TASK run on As_Si near the Si4O5N2/Si(001) interface, z = 1.6 Å into a-Si4O5N2 (z = 0 at interface 2), bonding neighbors: 1 N, 3 O (remark: one site in one model; shallow levels aren't counted; includes a wider rearrangement of the stack) finished: stable charge with the Fermi level at the VBM of Si = 1 e, stable charge with the Fermi level at the CBM of Si = -1 e
HSE06 run on In_Si near the HfO2/Si(001) interface, 3.0 Å into the silicon from its upper (001) interface with HfO2 (interface 1) (remark: one site in one model; shallow levels aren't counted) finished: stable charge with the Fermi level at the VBM of Si = 1 e, stable charge with the Fermi level at the CBM of Si = -1 e